First-principles data

## Sr6Rh2Pt (space group No. 162)
DFT (r2SCAN) results
bulk modulus B: 30 GPa

## ScHf (space group No. 59)
DFT (r2SCAN) results
bulk modulus B: 81 GPa